Relaxed structures from a DFT study of Si3N4 (P31c); α-Si3N4-type structure, in tension along [2-1-10]

They can include metastable forms, forms that only their symmetry keeps from distorting, and reference structures, such as a clean host or a free molecule. Many lattices were held, and may come from another functional.

The crystal (Si3N4), relaxed in r2SCAN with its tensile strain held at 1% and its other strains free:
{"group": "Cc", "cell": {"a": 7.827, "b": 13.383, "c": 5.607, "beta": 90.07}, "sites": [["N", "4a", 0.0007, 0, 0.9507], ["N", "4a", 0.1328, 0.4771, 0.4317], ["N", "4a", 0.1495, 0.1953, 0.4307], ["N", "4a", 0.2174, 0.1725, 0.9298], ["N", "4a", 0.3167, 0.0016, 0.6966], ["N", "4a", 0.3382, 0.3428, 0.1955], ["N", "4a", 0.3455, 0.341, 0.6962], ["N", "4a", 0.4994, 0.1665, 0.6026], ["Si", "4a", 0.028, 0.4595, 0.159], ["Si", "4a", 0.1735, 0.2567, 0.1571], ["Si", "4a", 0.2099, 0.043, 0.95], ["Si", "4a", 0.2978, 0.215, 0.6571], ["Si", "4a", 0.3303, 0.4169, 0.4498], ["Si", "4a", 0.4602, 0.3728, 0.9504]]}

The crystal (Si3N4), relaxed in r2SCAN with its tensile strain held at 2.5% and its other strains free:
{"group": "Cc", "cell": {"a": 7.943, "b": 13.326, "c": 5.592, "beta": 90.18}, "sites": [["N", "4a", 0.0016, 0, 0.9507], ["N", "4a", 0.133, 0.4768, 0.4334], ["N", "4a", 0.1493, 0.1957, 0.4311], ["N", "4a", 0.2169, 0.1728, 0.9287], ["N", "4a", 0.317, 0.0016, 0.6969], ["N", "4a", 0.3367, 0.3432, 0.194], ["N", "4a", 0.3472, 0.341, 0.6958], ["N", "4a", 0.4987, 0.1663, 0.6031], ["Si", "4a", 0.0272, 0.4601, 0.1606], ["Si", "4a", 0.1724, 0.2575, 0.1561], ["Si", "4a", 0.2094, 0.0428, 0.9499], ["Si", "4a", 0.2987, 0.2148, 0.6562], ["Si", "4a", 0.3306, 0.4176, 0.4495], ["Si", "4a", 0.4612, 0.3722, 0.9509]]}

The crystal (Si3N4), relaxed in r2SCAN with its tensile strain held at 5% and its other strains free:
{"group": "Cc", "cell": {"a": 8.137, "b": 13.225, "c": 5.57, "beta": 90.36}, "sites": [["N", "4a", 0.0032, 0, 0.4509], ["N", "4a", 0.1332, 0.4762, 0.4361], ["N", "4a", 0.149, 0.1963, 0.4316], ["N", "4a", 0.2163, 0.1734, 0.9272], ["N", "4a", 0.3172, 0.0015, 0.6972], ["N", "4a", 0.3345, 0.3439, 0.1916], ["N", "4a", 0.3497, 0.3411, 0.6952], ["N", "4a", 0.4976, 0.1661, 0.6041], ["Si", "4a", 0.026, 0.4613, 0.1631], ["Si", "4a", 0.171, 0.2587, 0.1546], ["Si", "4a", 0.2087, 0.0424, 0.9497], ["Si", "4a", 0.2999, 0.2142, 0.6547], ["Si", "4a", 0.3311, 0.4187, 0.4492], ["Si", "4a", 0.4627, 0.3711, 0.9517]]}

The crystal (Si3N4), relaxed in r2SCAN with its tensile strain held at 7.5% and its other strains free:
{"group": "Cc", "cell": {"a": 8.331, "b": 13.125, "c": 5.55, "beta": 90.51}, "sites": [["N", "4a", 0.0047, 0.0001, 0.9513], ["N", "4a", 0.133, 0.4756, 0.4387], ["N", "4a", 0.1488, 0.1969, 0.432], ["N", "4a", 0.2158, 0.1739, 0.9259], ["N", "4a", 0.3173, 0.0018, 0.6972], ["N", "4a", 0.3327, 0.3447, 0.1894], ["N", "4a", 0.3519, 0.3413, 0.695], ["N", "4a", 0.4965, 0.1659, 0.6046], ["Si", "4a", 0.0251, 0.4622, 0.1655], ["Si", "4a", 0.1697, 0.2599, 0.1532], ["Si", "4a", 0.2082, 0.042, 0.9496], ["Si", "4a", 0.3007, 0.2137, 0.6534], ["Si", "4a", 0.3314, 0.4196, 0.449], ["Si", "4a", 0.4641, 0.3702, 0.9525]]}

The crystal (Si3N4), relaxed in r2SCAN with its tensile strain held at 10% and its other strains free:
{"group": "Cc", "cell": {"a": 8.525, "b": 13.025, "c": 5.533, "beta": 90.63}, "sites": [["N", "4a", 0.0064, 0, 0.9519], ["N", "4a", 0.1328, 0.4749, 0.4409], ["N", "4a", 0.1483, 0.1976, 0.432], ["N", "4a", 0.2155, 0.1744, 0.9247], ["N", "4a", 0.3173, 0.0022, 0.6968], ["N", "4a", 0.331, 0.3456, 0.1876], ["N", "4a", 0.3538, 0.3414, 0.6949], ["N", "4a", 0.4954, 0.1658, 0.6051], ["Si", "4a", 0.0246, 0.4631, 0.1674], ["Si", "4a", 0.1686, 0.2611, 0.1519], ["Si", "4a", 0.208, 0.0417, 0.9493], ["Si", "4a", 0.3012, 0.213, 0.6521], ["Si", "4a", 0.332, 0.4206, 0.449], ["Si", "4a", 0.4651, 0.3694, 0.9534]]}

The crystal (Si3N4), relaxed in r2SCAN with its tensile strain held at 12.5% and its other strains free:
{"group": "Cc", "cell": {"a": 8.718, "b": 12.925, "c": 5.518, "beta": 90.76}, "sites": [["N", "4a", 0.0078, 0, 0.4524], ["N", "4a", 0.1319, 0.4743, 0.4431], ["N", "4a", 0.1485, 0.1981, 0.4325], ["N", "4a", 0.2151, 0.1752, 0.9237], ["N", "4a", 0.3164, 0.003, 0.6962], ["N", "4a", 0.3298, 0.3465, 0.1855], ["N", "4a", 0.3552, 0.3417, 0.6946], ["N", "4a", 0.4949, 0.1658, 0.6053], ["Si", "4a", 0.0239, 0.4639, 0.1695], ["Si", "4a", 0.1678, 0.2622, 0.1513], ["Si", "4a", 0.2077, 0.0415, 0.9492], ["Si", "4a", 0.3023, 0.2124, 0.6514], ["Si", "4a", 0.3325, 0.4214, 0.4486], ["Si", "4a", 0.4662, 0.3686, 0.9537]]}

The crystal (Si3N4), relaxed in r2SCAN with its tensile strain held at 15% and its other strains free:
{"group": "Cc", "cell": {"a": 8.912, "b": 12.815, "c": 5.509, "beta": 90.88}, "sites": [["N", "4a", 0.0088, 0, 0.4528], ["N", "4a", 0.1309, 0.4736, 0.4446], ["N", "4a", 0.1483, 0.1988, 0.4329], ["N", "4a", 0.2149, 0.1756, 0.9237], ["N", "4a", 0.3158, 0.0042, 0.6952], ["N", "4a", 0.3292, 0.3472, 0.1836], ["N", "4a", 0.3561, 0.3416, 0.6947], ["N", "4a", 0.4942, 0.1658, 0.6055], ["Si", "4a", 0.0241, 0.4646, 0.1708], ["Si", "4a", 0.1671, 0.2633, 0.151], ["Si", "4a", 0.2073, 0.0408, 0.9489], ["Si", "4a", 0.3027, 0.2112, 0.6512], ["Si", "4a", 0.3334, 0.4218, 0.4485], ["Si", "4a", 0.4671, 0.3679, 0.9535]]}

The crystal (Si3N4), relaxed in r2SCAN with its tensile strain held at 17.5% and its other strains free:
{"group": "Cc", "cell": {"a": 9.106, "b": 12.702, "c": 5.505, "beta": 90.97}, "sites": [["N", "4a", 0.0098, 0.0001, 0.4534], ["N", "4a", 0.1298, 0.473, 0.4455], ["N", "4a", 0.1485, 0.1993, 0.4329], ["N", "4a", 0.2147, 0.1762, 0.9241], ["N", "4a", 0.3136, 0.0061, 0.6927], ["N", "4a", 0.3283, 0.3482, 0.1824], ["N", "4a", 0.3574, 0.3412, 0.6952], ["N", "4a", 0.494, 0.1656, 0.6058], ["Si", "4a", 0.0245, 0.4655, 0.1717], ["Si", "4a", 0.1664, 0.2643, 0.1509], ["Si", "4a", 0.2067, 0.0404, 0.9479], ["Si", "4a", 0.303, 0.2094, 0.6514], ["Si", "4a", 0.3352, 0.422, 0.4491], ["Si", "4a", 0.4679, 0.3671, 0.954]]}

The crystal (Si3N4), relaxed in r2SCAN with its tensile strain held at 20% and its other strains free, with forces of up to 0.14 eV/Å left:
{"group": "Cc", "cell": {"a": 9.3, "b": 12.609, "c": 5.631, "beta": 90.21}, "sites": [["N", "4a", 0.014, 0.3474, 0.3817], ["N", "4a", 0.1301, 0.1962, 0.0551], ["N", "4a", 0.1841, 0.4724, 0.0534], ["N", "4a", 0.1982, 0.1698, 0.5537], ["N", "4a", 0.2598, 0.0318, 0.8372], ["N", "4a", 0.3134, 0.345, 0.3229], ["N", "4a", 0.3602, 0.3188, 0.8117], ["N", "4a", 0.4877, 0.5, 0.0593], ["Si", "4a", 0.133, 0.4442, 0.3387], ["Si", "4a", 0.1539, 0.2534, 0.3321], ["Si", "4a", 0.1765, 0.0333, 0.5623], ["Si", "4a", 0.2862, 0.1773, 0.8345], ["Si", "4a", 0.3507, 0.406, 0.0435], ["Si", "4a", 0.4522, 0.3628, 0.5567]]}

The crystal (Si3N4), relaxed in r2SCAN with its tensile strain held at 19.38% and its other strains free:
{"group": "Cc", "cell": {"a": 9.251, "b": 12.608, "c": 5.504, "beta": 91.11}, "sites": [["N", "4a", 0.0095, 0.0001, 0.9533], ["N", "4a", 0.1293, 0.4729, 0.4461], ["N", "4a", 0.1482, 0.1992, 0.4333], ["N", "4a", 0.214, 0.1766, 0.926], ["N", "4a", 0.3099, 0.0105, 0.6882], ["N", "4a", 0.3286, 0.3484, 0.1815], ["N", "4a", 0.3582, 0.3399, 0.6954], ["N", "4a", 0.4944, 0.1654, 0.6067], ["Si", "4a", 0.027, 0.4659, 0.1719], ["Si", "4a", 0.1663, 0.265, 0.1523], ["Si", "4a", 0.2046, 0.04, 0.947], ["Si", "4a", 0.3031, 0.206, 0.6525], ["Si", "4a", 0.3387, 0.421, 0.4494], ["Si", "4a", 0.4681, 0.3663, 0.9534]]}

The crystal (Si3N4), relaxed in r2SCAN with its tensile strain held at 19.69% and its other strains free:
{"group": "Cc", "cell": {"a": 9.275, "b": 12.574, "c": 5.511, "beta": 91.15}, "sites": [["N", "4a", 0.0085, 0.0002, 0.9532], ["N", "4a", 0.13, 0.473, 0.4458], ["N", "4a", 0.1477, 0.1988, 0.4337], ["N", "4a", 0.2137, 0.1763, 0.9274], ["N", "4a", 0.3075, 0.0133, 0.6853], ["N", "4a", 0.3289, 0.3478, 0.1819], ["N", "4a", 0.3584, 0.3386, 0.6954], ["N", "4a", 0.4956, 0.1652, 0.6068], ["Si", "4a", 0.0293, 0.466, 0.1715], ["Si", "4a", 0.1666, 0.2647, 0.1533], ["Si", "4a", 0.2028, 0.0396, 0.9463], ["Si", "4a", 0.3033, 0.2034, 0.6532], ["Si", "4a", 0.3404, 0.4199, 0.4499], ["Si", "4a", 0.4673, 0.3657, 0.9533]]}

The crystal (Si3N4), relaxed in r2SCAN with its tensile strain held at 19.06% and its other strains free:
{"group": "Cc", "cell": {"a": 9.227, "b": 12.605, "c": 5.51, "beta": 91.12}, "sites": [["N", "4a", 0.0081, 0.0002, 0.9532], ["N", "4a", 0.131, 0.4729, 0.4459], ["N", "4a", 0.1478, 0.1987, 0.4335], ["N", "4a", 0.2139, 0.1761, 0.9264], ["N", "4a", 0.3086, 0.012, 0.687], ["N", "4a", 0.3288, 0.3475, 0.1821], ["N", "4a", 0.3579, 0.339, 0.6955], ["N", "4a", 0.4956, 0.1652, 0.6066], ["Si", "4a", 0.0289, 0.4657, 0.1714], ["Si", "4a", 0.1669, 0.2643, 0.1528], ["Si", "4a", 0.2032, 0.0396, 0.9469], ["Si", "4a", 0.3034, 0.2044, 0.6527], ["Si", "4a", 0.3388, 0.4201, 0.4497], ["Si", "4a", 0.4672, 0.3661, 0.9534]]}

The crystal (Si3N4), relaxed in r2SCAN with its tensile strain held at 18.75% and its other strains free:
{"group": "Cc", "cell": {"a": 9.203, "b": 12.628, "c": 5.509, "beta": 91.09}, "sites": [["N", "4a", 0.009, 0.0001, 0.9532], ["N", "4a", 0.1301, 0.4731, 0.4458], ["N", "4a", 0.1479, 0.1991, 0.4333], ["N", "4a", 0.2139, 0.1763, 0.9255], ["N", "4a", 0.3101, 0.0102, 0.6888], ["N", "4a", 0.3287, 0.3479, 0.1821], ["N", "4a", 0.3578, 0.3398, 0.6953], ["N", "4a", 0.4948, 0.1654, 0.6067], ["Si", "4a", 0.0274, 0.4657, 0.1716], ["Si", "4a", 0.1667, 0.2645, 0.1521], ["Si", "4a", 0.2046, 0.0399, 0.9473], ["Si", "4a", 0.3031, 0.2061, 0.6523], ["Si", "4a", 0.3383, 0.4208, 0.4494], ["Si", "4a", 0.4675, 0.3663, 0.9536]]}

The crystal (Si3N4), relaxed in r2SCAN with its tensile strain held at 18.36% and its other strains free:
{"group": "Cc", "cell": {"a": 9.172, "b": 12.655, "c": 5.507, "beta": 91.05}, "sites": [["N", "4a", 0.0095, 0.0001, 0.9532], ["N", "4a", 0.1296, 0.4732, 0.4457], ["N", "4a", 0.148, 0.1992, 0.4332], ["N", "4a", 0.2142, 0.1764, 0.9247], ["N", "4a", 0.3114, 0.0085, 0.6905], ["N", "4a", 0.3285, 0.3481, 0.1822], ["N", "4a", 0.3577, 0.3405, 0.6952], ["N", "4a", 0.4945, 0.1656, 0.6066], ["Si", "4a", 0.026, 0.4656, 0.1717], ["Si", "4a", 0.1667, 0.2644, 0.1516], ["Si", "4a", 0.2055, 0.0401, 0.9476], ["Si", "4a", 0.3032, 0.2075, 0.6517], ["Si", "4a", 0.3374, 0.4214, 0.4492], ["Si", "4a", 0.4677, 0.3666, 0.9538]]}

The crystal (Si3N4), relaxed in PBEsol with its tensile strain held at 1% and its other strains free:
{"group": "Cc", "cell": {"a": 7.853, "b": 13.425, "c": 5.625, "beta": 90.08}, "sites": [["N", "4a", 0.0007, 0, 0.9511], ["N", "4a", 0.1334, 0.4772, 0.4316], ["N", "4a", 0.1494, 0.1949, 0.4306], ["N", "4a", 0.2169, 0.1723, 0.9296], ["N", "4a", 0.3173, 0.0019, 0.6968], ["N", "4a", 0.3375, 0.3427, 0.1957], ["N", "4a", 0.3456, 0.3405, 0.6964], ["N", "4a", 0.4995, 0.1665, 0.6015], ["Si", "4a", 0.0289, 0.4593, 0.1588], ["Si", "4a", 0.1727, 0.2564, 0.157], ["Si", "4a", 0.21, 0.0428, 0.9502], ["Si", "4a", 0.2977, 0.2144, 0.657], ["Si", "4a", 0.3305, 0.4167, 0.4501], ["Si", "4a", 0.4599, 0.3728, 0.9507]]}

The crystal (Si3N4), relaxed in PBEsol with its tensile strain held at 2.5% and its other strains free:
{"group": "Cc", "cell": {"a": 7.969, "b": 13.364, "c": 5.609, "beta": 90.2}, "sites": [["N", "4a", 0.0016, 0, 0.9512], ["N", "4a", 0.1336, 0.4769, 0.4334], ["N", "4a", 0.1493, 0.1953, 0.4309], ["N", "4a", 0.2164, 0.1726, 0.9285], ["N", "4a", 0.3175, 0.0019, 0.6971], ["N", "4a", 0.336, 0.3431, 0.1941], ["N", "4a", 0.3474, 0.3406, 0.696], ["N", "4a", 0.4987, 0.1663, 0.6021], ["Si", "4a", 0.028, 0.46, 0.1605], ["Si", "4a", 0.1717, 0.2571, 0.1559], ["Si", "4a", 0.2094, 0.0426, 0.9501], ["Si", "4a", 0.2986, 0.2141, 0.6559], ["Si", "4a", 0.3307, 0.4175, 0.4499], ["Si", "4a", 0.461, 0.3721, 0.9512]]}

The crystal (Si3N4), relaxed in PBEsol with its tensile strain held at 5% and its other strains free:
{"group": "Cc", "cell": {"a": 8.164, "b": 13.258, "c": 5.586, "beta": 90.39}, "sites": [["N", "4a", 0.0032, 0, 0.9515], ["N", "4a", 0.1337, 0.4762, 0.4363], ["N", "4a", 0.1491, 0.1959, 0.4314], ["N", "4a", 0.2158, 0.1732, 0.9269], ["N", "4a", 0.3177, 0.0019, 0.6973], ["N", "4a", 0.3339, 0.3439, 0.1917], ["N", "4a", 0.35, 0.3407, 0.6955], ["N", "4a", 0.4976, 0.166, 0.6029], ["Si", "4a", 0.0267, 0.4612, 0.1631], ["Si", "4a", 0.1703, 0.2584, 0.1544], ["Si", "4a", 0.2086, 0.0422, 0.95], ["Si", "4a", 0.2999, 0.2135, 0.6544], ["Si", "4a", 0.3311, 0.4187, 0.4496], ["Si", "4a", 0.4626, 0.371, 0.9521]]}

The crystal (Si3N4), relaxed in PBEsol with its tensile strain held at 7.5% and its other strains free:
{"group": "Cc", "cell": {"a": 8.358, "b": 13.151, "c": 5.564, "beta": 90.53}, "sites": [["N", "4a", 0.0046, 0.0001, 0.952], ["N", "4a", 0.1335, 0.4754, 0.4391], ["N", "4a", 0.149, 0.1965, 0.4318], ["N", "4a", 0.2154, 0.1738, 0.9255], ["N", "4a", 0.3177, 0.0023, 0.6971], ["N", "4a", 0.3322, 0.3447, 0.1893], ["N", "4a", 0.3522, 0.3409, 0.6952], ["N", "4a", 0.4965, 0.1659, 0.6035], ["Si", "4a", 0.0257, 0.4622, 0.1657], ["Si", "4a", 0.1691, 0.2597, 0.1529], ["Si", "4a", 0.2078, 0.0418, 0.9498], ["Si", "4a", 0.3009, 0.2129, 0.6528], ["Si", "4a", 0.3313, 0.4197, 0.4494], ["Si", "4a", 0.4642, 0.37, 0.9529]]}

The crystal (Si3N4), relaxed in PBEsol with its tensile strain held at 10% and its other strains free:
{"group": "Cc", "cell": {"a": 8.552, "b": 13.039, "c": 5.547, "beta": 90.69}, "sites": [["N", "4a", 0.0043, 0.3342, 0.8962], ["N", "4a", 0.146, 0.1589, 0.8049], ["N", "4a", 0.1694, 0.1544, 0.3127], ["N", "4a", 0.1826, 0.4971, 0.8033], ["N", "4a", 0.2849, 0.3256, 0.5756], ["N", "4a", 0.3512, 0.3028, 0.068], ["N", "4a", 0.3669, 0.0253, 0.0586], ["N", "4a", 0.4939, 0.4999, 0.5475], ["Si", "4a", 0.0346, 0.1309, 0.5463], ["Si", "4a", 0.1683, 0.0793, 0.0507], ["Si", "4a", 0.1982, 0.2879, 0.8483], ["Si", "4a", 0.2926, 0.4586, 0.5504], ["Si", "4a", 0.3318, 0.2391, 0.3482], ["Si", "4a", 0.4752, 0.0368, 0.3323]]}

The crystal (Si3N4), relaxed in PBEsol with its tensile strain held at 12.5% and its other strains free:
{"group": "Cc", "cell": {"a": 8.747, "b": 12.923, "c": 5.533, "beta": 90.83}, "sites": [["N", "4a", 0.0074, 0.0001, 0.9532], ["N", "4a", 0.1324, 0.474, 0.4433], ["N", "4a", 0.1489, 0.1978, 0.4324], ["N", "4a", 0.2148, 0.175, 0.9237], ["N", "4a", 0.3167, 0.0039, 0.6958], ["N", "4a", 0.3295, 0.3465, 0.1852], ["N", "4a", 0.3554, 0.3412, 0.6951], ["N", "4a", 0.4951, 0.1657, 0.604], ["Si", "4a", 0.0242, 0.4642, 0.1695], ["Si", "4a", 0.1674, 0.2621, 0.1511], ["Si", "4a", 0.2068, 0.0409, 0.9493], ["Si", "4a", 0.3026, 0.2111, 0.651], ["Si", "4a", 0.3321, 0.4215, 0.4492], ["Si", "4a", 0.4666, 0.3682, 0.9541]]}

The crystal (Si3N4), relaxed in PBEsol with its tensile strain held at 15% and its other strains free:
{"group": "Cc", "cell": {"a": 8.941, "b": 12.804, "c": 5.522, "beta": 90.97}, "sites": [["N", "4a", 0.0089, 0.0001, 0.954], ["N", "4a", 0.1317, 0.4732, 0.445], ["N", "4a", 0.1486, 0.1984, 0.4324], ["N", "4a", 0.2147, 0.1756, 0.9235], ["N", "4a", 0.3158, 0.0056, 0.6941], ["N", "4a", 0.3286, 0.3475, 0.1836], ["N", "4a", 0.3565, 0.3411, 0.6953], ["N", "4a", 0.4944, 0.1657, 0.6043], ["Si", "4a", 0.0243, 0.465, 0.1709], ["Si", "4a", 0.1668, 0.2633, 0.1506], ["Si", "4a", 0.2064, 0.0404, 0.9488], ["Si", "4a", 0.3029, 0.2097, 0.6505], ["Si", "4a", 0.3331, 0.4222, 0.4495], ["Si", "4a", 0.4674, 0.3674, 0.9544]]}

The crystal (Si3N4), relaxed in PBEsol with its tensile strain held at 20% and its other strains free, with forces of up to 0.14 eV/Å left:
{"group": "Cc", "cell": {"a": 9.33, "b": 12.675, "c": 5.64, "beta": 90.3}, "sites": [["N", "4a", 0.0118, 0.347, 0.3802], ["N", "4a", 0.1302, 0.1948, 0.0537], ["N", "4a", 0.1832, 0.4723, 0.0518], ["N", "4a", 0.2001, 0.1693, 0.5543], ["N", "4a", 0.2612, 0.0309, 0.8374], ["N", "4a", 0.3089, 0.347, 0.3251], ["N", "4a", 0.3621, 0.3181, 0.8128], ["N", "4a", 0.4873, 0.4995, 0.0595], ["Si", "4a", 0.1354, 0.4424, 0.3386], ["Si", "4a", 0.1508, 0.2518, 0.3323], ["Si", "4a", 0.1765, 0.0328, 0.5631], ["Si", "4a", 0.2909, 0.1758, 0.8351], ["Si", "4a", 0.3494, 0.4063, 0.0425], ["Si", "4a", 0.452, 0.3635, 0.5567]]}

The crystal (Si3N4), relaxed in PBEsol with its tensile strain held at 18.75% and its other strains free:
{"group": "Cc", "cell": {"a": 9.233, "b": 12.579, "c": 5.522, "beta": 91.29}, "sites": [["N", "4a", 0.0083, 0.0002, 0.9549], ["N", "4a", 0.1321, 0.4722, 0.4467], ["N", "4a", 0.1476, 0.1981, 0.4333], ["N", "4a", 0.214, 0.1758, 0.9266], ["N", "4a", 0.3097, 0.0147, 0.6851], ["N", "4a", 0.3282, 0.3481, 0.182], ["N", "4a", 0.3579, 0.3381, 0.6956], ["N", "4a", 0.4963, 0.1654, 0.6044], ["Si", "4a", 0.029, 0.4662, 0.1717], ["Si", "4a", 0.1669, 0.2643, 0.1526], ["Si", "4a", 0.202, 0.0389, 0.9469], ["Si", "4a", 0.3037, 0.2021, 0.6519], ["Si", "4a", 0.3374, 0.4209, 0.4511], ["Si", "4a", 0.4669, 0.3654, 0.9542]]}

The crystal (Si3N4), relaxed in PBEsol with its tensile strain held at 18.12% and its other strains free:
{"group": "Cc", "cell": {"a": 9.184, "b": 12.616, "c": 5.522, "beta": 91.23}, "sites": [["N", "4a", 0.0081, 0.0003, 0.9547], ["N", "4a", 0.132, 0.4723, 0.4464], ["N", "4a", 0.1479, 0.198, 0.4334], ["N", "4a", 0.214, 0.1756, 0.9265], ["N", "4a", 0.3105, 0.0135, 0.686], ["N", "4a", 0.3286, 0.3477, 0.1824], ["N", "4a", 0.3575, 0.3385, 0.6955], ["N", "4a", 0.4962, 0.1654, 0.6044], ["Si", "4a", 0.0286, 0.4659, 0.1714], ["Si", "4a", 0.167, 0.2641, 0.1526], ["Si", "4a", 0.2024, 0.039, 0.9469], ["Si", "4a", 0.3038, 0.203, 0.652], ["Si", "4a", 0.3365, 0.4209, 0.4508], ["Si", "4a", 0.4669, 0.3656, 0.954]]}

The crystal (Si3N4), relaxed in PBEsol with its tensile strain held at 19.06% and its other strains free:
{"group": "Cc", "cell": {"a": 9.257, "b": 12.519, "c": 5.536, "beta": 91.34}, "sites": [["N", "4a", 0.0056, 0.0004, 0.9547], ["N", "4a", 0.1356, 0.4722, 0.4461], ["N", "4a", 0.1468, 0.1969, 0.4339], ["N", "4a", 0.2131, 0.1747, 0.9301], ["N", "4a", 0.3059, 0.0207, 0.6786], ["N", "4a", 0.3287, 0.3464, 0.1827], ["N", "4a", 0.3575, 0.3351, 0.6961], ["N", "4a", 0.4983, 0.1648, 0.6044], ["Si", "4a", 0.035, 0.4662, 0.1707], ["Si", "4a", 0.167, 0.2633, 0.1549], ["Si", "4a", 0.1981, 0.0377, 0.9451], ["Si", "4a", 0.3037, 0.1961, 0.6538], ["Si", "4a", 0.3396, 0.4181, 0.4522], ["Si", "4a", 0.4652, 0.3643, 0.9536]]}

The crystal (Si3N4), relaxed in PBEsol with its tensile strain held at 17.5% and its other strains free:
{"group": "Cc", "cell": {"a": 9.136, "b": 12.668, "c": 5.518, "beta": 91.14}, "sites": [["N", "4a", 0.0093, 0.0002, 0.9546], ["N", "4a", 0.1313, 0.4725, 0.4463], ["N", "4a", 0.1484, 0.1986, 0.4327], ["N", "4a", 0.2144, 0.176, 0.9247], ["N", "4a", 0.3131, 0.0097, 0.6899], ["N", "4a", 0.3281, 0.3483, 0.1823], ["N", "4a", 0.3574, 0.3401, 0.6957], ["N", "4a", 0.4948, 0.1656, 0.6046], ["Si", "4a", 0.0258, 0.4658, 0.1717], ["Si", "4a", 0.1666, 0.2643, 0.1511], ["Si", "4a", 0.2046, 0.0396, 0.9477], ["Si", "4a", 0.3035, 0.2064, 0.651], ["Si", "4a", 0.3351, 0.4221, 0.4503], ["Si", "4a", 0.4677, 0.3663, 0.9544]]}

The crystal (Si3N4), relaxed in RPBE with its tensile strain held at 1% and its other strains free:
{"group": "Cc", "cell": {"a": 7.923, "b": 13.548, "c": 5.676, "beta": 90.07}, "sites": [["N", "4a", 0.0006, 0, 0.9501], ["N", "4a", 0.1327, 0.477, 0.4324], ["N", "4a", 0.1494, 0.1954, 0.4315], ["N", "4a", 0.2176, 0.1725, 0.9306], ["N", "4a", 0.3167, 0.0022, 0.6957], ["N", "4a", 0.3374, 0.3431, 0.1946], ["N", "4a", 0.3462, 0.3407, 0.6953], ["N", "4a", 0.4995, 0.1665, 0.603], ["Si", "4a", 0.0284, 0.4592, 0.1596], ["Si", "4a", 0.1729, 0.2567, 0.1579], ["Si", "4a", 0.2099, 0.043, 0.9494], ["Si", "4a", 0.298, 0.2147, 0.6579], ["Si", "4a", 0.3303, 0.4169, 0.4493], ["Si", "4a", 0.4602, 0.3728, 0.9498]]}

The crystal (Si3N4), relaxed in RPBE with its tensile strain held at 2.5% and its other strains free:
{"group": "Cc", "cell": {"a": 8.041, "b": 13.491, "c": 5.66, "beta": 90.17}, "sites": [["N", "4a", 0.0016, 0, 0.9501], ["N", "4a", 0.1329, 0.4767, 0.434], ["N", "4a", 0.1493, 0.1957, 0.4319], ["N", "4a", 0.2171, 0.1728, 0.9296], ["N", "4a", 0.3169, 0.0022, 0.6958], ["N", "4a", 0.336, 0.3434, 0.1932], ["N", "4a", 0.3478, 0.3407, 0.695], ["N", "4a", 0.4988, 0.1664, 0.6036], ["Si", "4a", 0.0276, 0.4598, 0.1611], ["Si", "4a", 0.172, 0.2574, 0.157], ["Si", "4a", 0.2094, 0.0428, 0.9493], ["Si", "4a", 0.2989, 0.2144, 0.657], ["Si", "4a", 0.3305, 0.4175, 0.4491], ["Si", "4a", 0.4612, 0.3722, 0.9503]]}

The crystal (Si3N4), relaxed in RPBE with its tensile strain held at 5% and its other strains free:
{"group": "Cc", "cell": {"a": 8.237, "b": 13.392, "c": 5.638, "beta": 90.34}, "sites": [["N", "4a", 0.0031, 0, 0.9504], ["N", "4a", 0.133, 0.4761, 0.4366], ["N", "4a", 0.149, 0.1963, 0.4324], ["N", "4a", 0.2165, 0.1733, 0.9282], ["N", "4a", 0.3171, 0.0023, 0.696], ["N", "4a", 0.334, 0.3441, 0.1909], ["N", "4a", 0.3503, 0.3408, 0.6945], ["N", "4a", 0.4977, 0.1662, 0.6045], ["Si", "4a", 0.0265, 0.4609, 0.1634], ["Si", "4a", 0.1706, 0.2585, 0.1556], ["Si", "4a", 0.2087, 0.0424, 0.9491], ["Si", "4a", 0.3, 0.2138, 0.6556], ["Si", "4a", 0.3309, 0.4185, 0.4488], ["Si", "4a", 0.4626, 0.3712, 0.9511]]}

The crystal (Si3N4), relaxed in RPBE with its tensile strain held at 7.5% and its other strains free:
{"group": "Cc", "cell": {"a": 8.433, "b": 13.294, "c": 5.618, "beta": 90.44}, "sites": [["N", "4a", 0.0044, 0.0001, 0.9508], ["N", "4a", 0.1328, 0.4754, 0.4391], ["N", "4a", 0.1489, 0.1968, 0.4329], ["N", "4a", 0.2161, 0.1739, 0.9269], ["N", "4a", 0.3171, 0.0027, 0.6957], ["N", "4a", 0.3323, 0.3448, 0.1886], ["N", "4a", 0.3523, 0.341, 0.6943], ["N", "4a", 0.4968, 0.166, 0.6051], ["Si", "4a", 0.0256, 0.4617, 0.1657], ["Si", "4a", 0.1696, 0.2597, 0.1544], ["Si", "4a", 0.2081, 0.0421, 0.949], ["Si", "4a", 0.301, 0.2133, 0.6542], ["Si", "4a", 0.3311, 0.4194, 0.4486], ["Si", "4a", 0.464, 0.3704, 0.9517]]}

The crystal (Si3N4), relaxed in RPBE with its tensile strain held at 10% and its other strains free:
{"group": "Cc", "cell": {"a": 8.629, "b": 13.192, "c": 5.602, "beta": 90.59}, "sites": [["N", "4a", 0.0058, 0.0001, 0.9512], ["N", "4a", 0.1324, 0.4748, 0.4411], ["N", "4a", 0.1487, 0.1974, 0.4332], ["N", "4a", 0.2157, 0.1744, 0.926], ["N", "4a", 0.3167, 0.0033, 0.6952], ["N", "4a", 0.3307, 0.3456, 0.1868], ["N", "4a", 0.3541, 0.3411, 0.6941], ["N", "4a", 0.496, 0.166, 0.6055], ["Si", "4a", 0.0249, 0.4626, 0.1675], ["Si", "4a", 0.1686, 0.2608, 0.1535], ["Si", "4a", 0.2078, 0.0417, 0.9487], ["Si", "4a", 0.3018, 0.2125, 0.6533], ["Si", "4a", 0.3316, 0.4203, 0.4485], ["Si", "4a", 0.4651, 0.3696, 0.9524]]}
